[MS2] CsRbTeSe4 in Cm, monoclinic (remark: doubtful: it includes the strain energy of another functional's geometry): mixing energy relative to Rb2TeSe4 and Cs2TeSe4 in the C2/m structure = 5.376 meV atom⁻¹